Compound & Symmetry & measured & Functional & Calculated largest gap near E$_F$ [eV] & Calculated ε(lowest unoccupied) − ε(highest occupied) [eV] \\
\hline
cinnabar-phase cadmium telluride & - & CdTe (phase not stated): band gap 1.44 eV (298 K, one of two phases listed, phase not identified) & DFT-HSE06 & 0.869 & 0.869 \\
calcium pyroniobate & Fd$\bar{3}$m & Ca2Nb2O7 (phase not stated): band gap 4.3 eV (powder) & DFT-HSE06 & 3.041 & 3.041 \\